Simulation summary

formula; symmetry; functional; result
V2Ru; I4/mmm; DFT-r2SCAN; "C11 436 GPa; C12 176 GPa; C13 151 GPa; C33 447 GPa; C44 104 GPa; C66 88.8 GPa"
RhIrGe4; C2/c; DFT-r2SCAN; "C11 176 GPa; C12 130 GPa; C13 136 GPa; C22 176 GPa; C23 134 GPa; C33 172 GPa"
Hf3Ti2Al4; C2/m; DFT-r2SCAN; "C11 175 GPa; C12 96.9 GPa; C13 64.1 GPa; C22 203 GPa; C23 67.7 GPa; C33 228 GPa"
Hf3Pt12In; P4/mmm; DFT-r2SCAN; "C11 336 GPa; C12 194 GPa; C13 191 GPa; C33 330 GPa; C44 120 GPa; C66 128 GPa"